decomposition of surface-bound CH$_2$CHCCH$_2$O to surface-bound CHCHCCH$_2$O and hydrogen adatom on Ru(10$\bar{1}$5)
functional: RPBE//rev-vdW-DF2
energy barrier for the surface reaction from the adsorbed initial state: 0.41 eV

alpha-quartz SiO2 [P3221], Ge on Si's site next to interstitial O, charge -1, spin 1/2, about C1 symmetry, nucleus: O with 1 Si at 1.60 Å and 1 Ge at 1.76 Å, 2.65 Å from the atom with the most spin
functional: r2SCAN on HSE06 geometries
remark: in a test radical the isotropic part was over 25% off the all-electron value
¹⁷O isotropic hyperfine coupling constant: 6.07 MHz
¹⁷O dipolar hyperfine coupling T (A∥ = a$_{iso}$ + 2T): 0.31 MHz

amorphous multicomponent oxide with In, Ga and Zn cations in a mole ratio of 4:1:1, In atom (neighbours O at 2.07, 2.07, 2.13, 2.16 and 2.42 Å; nearest metal In at 3.31 Å; 2.84 Å from the defect) at interstitial H (charge +1; as a hydroxyl; nearest metals In at 2.7 Å, In at 2.7 Å, In at 2.8 Å, In at 3.0 Å and In at 3.1 Å)
functional: LAK ΔSCF on r2SCAN geometries
remark: not checked against measurements; a learned potential made the glass; the structure isn't a minimum in HSE06; includes a lasting rearrangement of the glass; without the cell's charged background, about 0.2 eV higher per unit of positive charge
XPS chemical shift ΔE$_b$ of the In 3d level relative to its mean in the defect-free film: 0.32 eV

W(110), with half a layer of O in threefold hollows (2×1) versus amorphous SiO2 with 4.1 OH per nm², initial uptake of (cyclopentadienyl)tris(dimethylamido)hafnium with no inhibitor, precursor supplied at 10 Pa
functional: transition-state theory on r2SCAN+rVV10 (no better than guessing on published processes)
remark: this method missed its lab check on sticking probabilities; first steps on ideal surfaces, not a film's selectivity; one patch of a glass that a learned potential made; the limits are for a further step that takes 1 s or no time; the slab has a lower form; this approach missed its lab check on selectivity; uptake on O-covered W may be too high
lower limit of log10 of the uptake rate on O-covered W over that on SiO2 (250 °C): -1.4
lower limit of log10 of the uptake rate on O-covered W over that on SiO2 (350 °C): -3.4
upper limit of log10 of the uptake rate on O-covered W over that on SiO2 (250 °C): 0.0
upper limit of log10 of the uptake rate on O-covered W over that on SiO2 (350 °C): 0.0

W-doped polar orthorhombic (Pca2_1) HfO$_2$ with W on 6.25% of the cation sites and compensating vacancies on 3.12% of the cation sites, at zero stress, one Hf$_{29}$W$_2$O$_{64}$ SQS realization, spatially uniform switching, roles of polar and spacer layers exchanged
functional: HSE06 on r2SCAN+rVV10 geometries
calculated E$_g$ (at the transition state): 4.14 eV

bare NiSi(010), in the setting Pnma, whose b is the shortest axis, Mo atom (bonded to 6 C, and to Ni of the surface) of intact adsorbed Mo(CO)6, coverage 0.89 per nm²
functional: PBEsol ΔSCF on r2SCAN+rVV10 geometries
remark: its lab check passed, but had no case like this; the thin slab distorts; the surface is metastable, as it has a lower form; its calibration, in a metal, may not carry over; at best metastable, as a reacted form is lower; a bond of the surface opens; less sure for a transition metal in a compound
E$_B$(Mo 3d5/2) (E$_F$ = 0, calibrated to one experimental line): 228.07 eV

trigonal Ni-Al compound Ni$_2$Al$_3$ [P$\bar{3}$m1], (10$\bar{1}$1) face, outer planes as cut: Al/Al2/Ni/Ni at depths of 0.0/0.1/1.4/1.5 Å, axes: 4.0 × 4.0 × 4.9 Å
functional: rev-vdW-DF2
remark: not checked against measurements
γ$_{surf}$ (at mid-range chemical potentials): 1.60 J m⁻²
γ$_{surf}$ (Al-poor limit): 1.81 J m⁻²
γ$_{surf}$ (Al-rich limit): 1.39 J m⁻²

gaseous Mg(OH), name: hydroxomagnesium
functional: ωB97M-V//ωB97X-D3(BJ)
remark: not checked against measurements
ionization energy without geometry relaxation: 7.39 eV
adiabatic ionization energy: 7.33 eV
electron affinity at the fixed neutral geometry: 1.11 eV
adiabatic electron affinity EA_ad: 1.19 eV
vertical detachment energy of the anion: 1.23 eV

TaAs [I41md], free-standing 0.95 nm diameter [110] nanowire, 20 atoms per repeat, as Ta10As10
functional: r2SCAN
remark: this method missed its lab check on elements' work functions; partly reconstructed from the ideal cut; counted from a Fermi level inside its gap
electron work function: 4.36 eV

decomposition of surface-bound CH$_3$CH$_2$C(O)CHCHC to surface-bound CH$_3$CHC(O)CHCHC and hydrogen adatom on Rh(211)
functional: rev-vdW-DF2
length of the breaking C-H bond in the transition state: 1.49 angstrom
magnitude of the imaginary vibrational wavenumber at the saddle point, slab kept rigid: 797 cm-1
net adsorbate charge at the transition state from Bader analysis: -0.77 e
ΔZPE‡ (forward): -0.19 eV

wurtzite AlN co-doped with Zn (8.33% of cation sites) and Zr (8.33% of cation sites), (0001) film, +3% biaxial strain, one Al$_{40}$Zn$_4$Zr$_4$N$_{48}$ SQS
functional: LDA
remark: the same calculation in HSE06 missed its lab check
calculated E$_g$ (counting any defect levels): 2.22 eV

amorphous In-Ga-Zn oxide (In:Ga:Zn = 2:1:1), O atom (bonded to 1 In, 1 Ga and 1 Zn; 2.70 Å from the defect) at an O vacancy holding one H (charge +1; as H on metal; the missing O was bonded to 2 Ga and 1 Zn; nearest metals Ga at 1.8 Å, Zn at 1.9 Å, Ga at 2.6 Å, Ga at 2.7 Å and Ga at 3.7 Å)
functional: LAK on r2SCAN geometries
remark: such values missed their lab check; a learned potential made the glass
¹⁷O quadrupolar coupling constant C_Q: 4.56 MHz

amorphous InGaZnO4 of low density (5.24 g/cm³), In atom (bonded to 6 O; to 5 O without the defect; 3.34 Å from the defect) at an O vacancy (charge +2; the missing O was bonded to 2 In and 2 Zn; nearest metals Zn at 2.3 Å, In at 2.5 Å, Zn at 3.1 Å, Ga at 3.3 Å and In at 3.3 Å)
functional: r2SCAN
remark: not checked against measurements; a learned potential made the glass; without the cell's charged background, about 0.2 eV higher per unit of positive charge; with the core hole its sign may differ
In 1s binding energy shift without final-state effects, relative to the In average in the defect-free film: 0.87 eV
defect-induced initial-state shift in the In 1s binding energy of the same atom: 0.35 eV

wurtzite AlN in which Zn replaces 12.5% of the cations and 4.17% of the N sites are left vacant for charge compensation, fully relaxed, single Al$_{42}$Zn$_6$N$_{46}$ SQS
functional: r2SCAN+rVV10
ρ: 3.526 g/cm^3
effective polar-mode frequency perpendicular to the c-axis: 654 cm-1
effective polar optical phonon frequency parallel to the c axis: 587 cm-1

gas-phase dissociative electron attachment e⁻ + PhNHMe → C6H6N⁻ (SMILES [NH]c1ccccc1) + CH3, parent molecule: N-methylaniline
functional: ωB97M-V//ωB97X-D3(BJ)
remark: not checked against measurements
thermochemical threshold at 0 K: 1.55 eV

amorphous Ga-Zn oxide (Ga:Zn = 2:1), Zn atom (bonded to 4 O; 2.66 Å from the defect) at interstitial H (charge -1; as a hydroxyl; nearest metals Zn at 2.6 Å, Zn at 2.6 Å, Zn at 2.6 Å, Zn at 2.7 Å and Zn at 2.7 Å)
functional: r2SCAN
remark: such values missed their lab check; a learned potential made the glass; metals trap two of the electrons, and in HSE06 such forms are almost never as stable as charge +1; includes a lasting rearrangement of the glass
C_Q(⁶⁷Zn): 16.1 MHz
quadrupolar asymmetry: 0.64

hexagonal InP (indium phosphide) [P6$_3$mc], glide on (10$\bar{1}$0) with slip vector 1/3[$\bar{1}$2$\bar{1}$0], glide between the more closely spaced pair of atomic layers, 1.20 Å apart
functional: HSE06 on r2SCAN geometries
remark: not checked against measurements
γ$_{us}$ (normal and lateral relaxation): 1483 mJ/m²

cubic gallium arsenide, diffusion of interstitial P, path: the lowest for long-range travel, charge -1
functional: HSE06
remark: the same calculation in r2SCAN missed its lab check
minimum eigenvalue of ΔP$_{ij}$ = P$_{ij}$(saddle) − ⟨P$_{ij}$(ground state)⟩, averaged over orientations, P being the elastic dipole tensor (positive for expansion): -7.0 eV
intermediate principal value of the saddle-point elastic dipole tensor relative to the orientation-averaged ground state (positive = expansive): 3.7 eV
largest principal value of the saddle-point elastic dipole tensor relative to the orientationally averaged ground-state dipole tensor (positive for lattice expansion): 5.2 eV

C interstitial near the SiO$_2$/4H-SiC(11$\bar{2}$0) interface, interface 1, 0.9 Å inside the a-SiO$_2$, the +2 charge state binding to 1 C and 2 Si, the -2 state to 1 C and 2 Si
functional: HSE06
remark: one site in one model; its depth differs with its charge; this method missed its lab check; includes rebonding
fixed-geometry +2 → +1 level above the valence-band edge of 4H-SiC: 1.69 eV
lattice relaxation energy following the vertical +2 → +1 transition: 1.54 eV
offset ΔQ of the potential energy minima in the configuration coordinate diagram, +2/+1: 3.2 amu^½ Å

clean Cu(111), reaction [C4H9S]* + HfCp(NMe2)3 → NMe2* + [C4H9S]Hf(C5H5)(NMe2)2* (HfCp(NMe2)3 = (cyclopentadienyl)tris(dimethylamido)hafnium) at a full inhibitor layer of diethyl sulfide (bound by Et2S → C4H9S* + ½ H2; 2.7 per nm²), surface cell area 1.48 nm²
functional: r2SCAN+rVV10
remark: an unconfirmed saddle
partial charge of the reacting Cu atom at the transition state from Bader analysis: 0.21 e
partial charge of the reacting S atom at the transition state from Bader analysis: -0.21 e
partial charge of the reacting Hf atom at the transition state from Bader analysis: 2.27 e
partial charge of the reacting N atom at the transition state from Bader analysis: -1.14 e

a-Al$_2$O$_3$ (7.2 OH/nm²), reaction [C6H6N]* + MoOF4 → F* + [C6H6N]MoOF3 at a full inhibitor layer of aniline (bound by aniline + OH* → C6H6N* + H2O; 4.5 per nm²), A = 1.11 nm², P = 10 Pa
functional: transition-state theory on optB88-vdW//r2SCAN+rVV10
remark: not checked against measurements; from a constrained structure, not a true saddle; in the adsorbed product the ligand only bridges to the surface; one patch of a glass that a learned potential made; the slab has a lower form; the top may be a constrained point on the way into the layer; with estimated vibrations
log10 of net reaction events per site per second at 250 °C, disregarding competing reactions: -4.5
log10 of net reaction events per site per second at 400 °C, disregarding competing reactions: -3.5
log10 of net reaction events per site per second at 550 °C, disregarding competing reactions: -2.8

bare anatase TiO2(101), ligand transfer O* + Hacac → O-H* + acac*, which hands acac to a top Ti atom (originally bonded to 5 O), 1.55 nm² cell
functional: r2SCAN+rVV10
TS Bader partial charge on the reacting Ti atom: 2.32 e
TS Bader partial charge on the reacting H atom: 0.65 e

gaseous Mg(OEt), name: ethoxomagnesium
functional: ωB97M-V//ωB97X-D3(BJ)
remark: not checked against measurements
ionization energy without geometry relaxation: 7.31 eV
adiabatic ionization energy: 7.18 eV
electron affinity at the fixed neutral geometry: 1.16 eV
adiabatic electron affinity EA_ad: 1.28 eV
vertical detachment energy of the anion: 1.31 eV

the reaction Mo(C6H6)(CO)3* → Mo(C6H6)(CO)2* + CO* on Mo(110) precovered with 11.4 O per nm², 1.75 nm² cell
functional: harmonic transition-state theory on rev-vdW-DF2
remark: this method missed its lab check on clean surfaces' barriers; the layer has a lower arrangement that the search missed; the layer rearranges into a higher form than its reference, and a lower one may exist
log10 of the reactive sticking coefficient at 300 °C, neglecting site blocking by the layer: 0.0

a-Si$_3$N$_4$ slab terminated by NH$_2$ (4.3 nm⁻²) and NH (4.3 nm⁻²), reaction C2H5S2* → C2H4S + S* + H* at a full inhibitor layer of 1,2-ethanedithiol (bound by ethanedithiol + NH2* → C2H5S2* + NH3; 3.4 per nm²), surface cell area 1.16 nm²
functional: transition-state theory on optB88-vdW//r2SCAN+rVV10
remark: r2SCAN+rVV10 missed its lab check on layers' densities and losses; its edge-sharing tetrahedra may be unusually reactive; one patch of a glass that a learned potential made; other bonds change too; the reference surface relaxed to a lower form; the slab has a lower form
Arrhenius E$_a$,fwd at 250 °C: 2.07 eV
log10 of the forward reaction rate constant in s⁻¹, T = 250 °C: -7.6
common logarithm of the rate coefficient for the reverse process (per second) at 250 °C: -1.4
E$_A$ (Arrhenius) for volatile product desorption at 250 °C: 0.58 eV
log10 k in s⁻¹ for the product desorption step at 250 °C: 10.0

aqueous-phase reaction in which the ClO⁻ anion oxidizes the Si-H bond of a SiH(SiH$_3$)$_2$-H cluster used to model silicon, 3 extra explicit H2O, [etchant] = 1 M, one-step oxidation, not the lowest path found
functional: r2SCAN-D4/SMD//B3LYP-D4
remark: this method missed its lab check
ΔG‡(25 °C, largest rise from reactants or any earlier minimum): 48.6 kJ mol⁻¹

amorphous In-Ga-Zn oxide (In:Ga:Zn = 4:2:3), In atom (bonded to 5 O; 2.78 Å from the defect) at an O vacancy holding one H (charge -1; as H on metal; the missing O was bonded to 1 In, 1 Ga and 1 Zn; nearest metals Zn at 1.8 Å, In at 1.8 Å, In at 2.8 Å, In at 2.9 Å and Ga at 3.1 Å)
functional: r2SCAN
remark: such values missed their lab check, which had only other elements; a learned potential made the glass; metals trap two of the electrons, and in HSE06 such forms are almost never as stable as charge +1
indium-115 quadrupolar coupling C_Q: 352 MHz
quadrupolar asymmetry: 0.27

Ge-substituted Pca2₁ ZrO$_2$, 6.25% of cation sites, (111) film with ε$_{xx}$ = ε$_{yy}$ = +1% in the film plane, one Zr$_{30}$Ge$_2$O$_{64}$ SQS supercell, homogeneous reversal via space group Pbcm, O atoms traversing the cation planes
functional: HSE06 on r2SCAN+rVV10 geometries
calculated E$_g$ (at the transition state): 5.08 eV

initially bare Si0.5Ge0.5(100), with buckled dimers (p(2×2)), after adsorbing 1.6 HF per nm², 1.23 nm² supercell
functional: HSE06//r2SCAN+rVV10
remark: one random arrangement of the alloy; r2SCAN+rVV10 missed its lab check on level shifts
E$_v$ of the slab's upper half relative to E$_{vac}$: -5.70 eV
local LUMO energy in the slab's upper half (vacuum level as zero): -4.80 eV

wurtzite aluminum nitride [P6$_3$mc], Al-site Nb
functional: DD-RSH-CAM
remark: less sure for a partly filled d or f shell; a charge may not be stable
(-1/-2) double acceptor level above the valence band: 6.21 eV
(-1/-2) double acceptor level below the conduction band: 0.18 eV

the gas-phase reaction HN(CH3)2 + SiCl(OSiH3)3 → HCl + Si(OSiH3)3(N(CH3)2), second reactant: a molecular model of a chloride; surface modeled: silica
functional: ωB97X-D3(BJ)
S(TS) − ΣS(isolated starting reactants) at 298 K and 1 bar for step 1 of 2 on the singlet path: -234.4 J/(mol K)
ZPE correction to the TS enthalpy relative to the isolated reactants (singlet surface, step 1 of 2): 14.2 kJ mol⁻¹

the aqueous cleavage of the Si-N bond of Si(NHSiH3)2(NH2)-NHSiH3 (a cluster model of silicon nitride) by H3PO4, 3 further explicit waters, etchant at 1 mol/L, associative path
functional: ωB97M-V/C-PCM//B3LYP-D4
remark: this method missed its lab check
Gibbs energy ΔG of the post-reactive complex relative to the reactants at infinite separation (25 °C): -46.6 kJ mol⁻¹